Computed values

Calculations on the band of the C-H stretch of CH bonded to two C and Ru (5 modes per cell) at the reacting site after the step O-H* + RuCp2 → O-Ru(C5H5)* + CpH on hydroxylated α-cristobalite SiO2(101) (single silanols, 4.9 OH/nm²) (1.6 nm² surface cell) with GGA-PBEsol (remark: not checked against measurements; the product may have lower forms; rough, from few k-points) yield an I_IR per cell (in-plane, x + y) of 13 km/mol.